Computed values

Task: estimate the LAK ΔSCF on r²SCAN geometries result for a metal with a share of the trapped electrons at interstitial H (charge -1; with two electrons trapped on metals) in InGaZnO4 (amorphous, quench rate = 3 K/ps) (remark: not checked against measurements; a learned potential made the glass; some sites may ionize in a larger cell; some sites aren't minima in HSE06; most sites include a lasting rearrangement of the glass; most sites are probably less stable than at charge +1).
Answer: site-to-site variation (1σ) in the In 3d core-level shift across the 28 sites where the atom in question is In 0.34 eV